First-principles data

binary-encounter-Bethe (BEB) theory on Hartree-Fock orbitals with an ωB97M-V threshold run on gaseous V(NEtMe)4, name: tetrakis(ethylmethylamido)vanadium (remark: not checked against measurements) finished: Maxwellian EII rate coefficient at kT_e = 2 eV = 1.3e-15 m³/s
binary-encounter-Bethe (BEB) theory on G0W0 levels//ωB97X-D3(BJ) run on gaseous In(dmp), name: (3-dimethylaminopropyl)indium (remark: not checked against measurements) finished: Maxwellian EII rate coefficient at kT_e = 2 eV = 1.8e-15 m³/s, Maxwellian EII rate coefficient at kT_e = 3 eV = 9e-15 m³/s, Maxwellian EII rate coefficient at kT_e = 5 eV = 4.1e-14 m³/s, Maxwellian EII rate coefficient at kT_e = 10 eV = 1.8e-13 m³/s
binary-encounter-Bethe (BEB) theory on G0W0 levels//ωB97X-D3(BJ) run on gaseous Si(OEt)3, name: triethoxosilicon (remark: not checked against measurements) finished: Maxwellian EII rate coefficient at kT_e = 2 eV = 5.6e-16 m³/s, Maxwellian EII rate coefficient at kT_e = 3 eV = 4.5e-15 m³/s, Maxwellian EII rate coefficient at kT_e = 5 eV = 3e-14 m³/s, Maxwellian EII rate coefficient at kT_e = 10 eV = 1.7e-13 m³/s
binary-encounter-Bethe (BEB) theory on G0W0 levels//ωB97X-D3(BJ) run on gaseous RuO2, name: ruthenium dioxide (remark: not checked against measurements) finished: Maxwellian EII rate coefficient at kT_e = 2 eV = 2e-16 m³/s, Maxwellian EII rate coefficient at kT_e = 3 eV = 1.7e-15 m³/s, Maxwellian EII rate coefficient at kT_e = 5 eV = 1.1e-14 m³/s, Maxwellian EII rate coefficient at kT_e = 10 eV = 5.8e-14 m³/s
binary-encounter-Bethe (BEB) theory on G0W0 levels//ωB97X-D3(BJ) run on gaseous InH2(SMe), name: dihydrido(methanethiolato)indium (remark: not checked against measurements) finished: Maxwellian EII rate coefficient at kT_e = 2 eV = 5.5e-16 m³/s, Maxwellian EII rate coefficient at kT_e = 3 eV = 3.9e-15 m³/s, Maxwellian EII rate coefficient at kT_e = 5 eV = 2.2e-14 m³/s, Maxwellian EII rate coefficient at kT_e = 10 eV = 1e-13 m³/s
binary-encounter-Bethe (BEB) theory on G0W0 levels//ωB97X-D3(BJ) run on gaseous SiH3(iPr), name: isopropylsilane (remark: not checked against measurements) finished: Maxwellian EII rate coefficient at kT_e = 2 eV = 2.2e-16 m³/s, Maxwellian EII rate coefficient at kT_e = 3 eV = 2.2e-15 m³/s, Maxwellian EII rate coefficient at kT_e = 5 eV = 1.7e-14 m³/s, Maxwellian EII rate coefficient at kT_e = 10 eV = 9.3e-14 m³/s